{"compound": "monoclinic niobium platinum sulfide (NbPtS4)", "space_group": "C2/m, #12", "method": "MS2", "theoretical band gap [eV]": 0.00}
{"compound": "monoclinic indium gallium aluminum nitride (InGaAl2N4)", "space_group": "Pm, #6", "system": "under biaxial strain of +2.25% in the (010) plane", "method": "HSE06@PBE", "theoretical band gap [eV]": 2.50}